DFT results

| Crystal | Case | Method | Remark | Φ$_{bare}$ [eV] |
|---|---|---|---|---|
| clean Ag(111) single-crystal surface | ordered monolayer of the alkyne C10H18 (R-C≡CH → RCC* + ½ H2, R = octyl), surface density 5.56 molecules per nm², 2 in each cell | optB88-vdW on rev-vdW-DF2 geometries | not checked against measurements; noisy by about 0.05 eV | 4.79 |
| clean Ir(111) single-crystal surface | ordered monolayer of the carboxylic acid C9H18O2 (R-COOH → RCOO* + ½ H2, R = octyl), surface density 4.49 molecules per nm², 2 in each cell | BEEF-vdW on rev-vdW-DF2 geometries | not checked against measurements | 5.72 |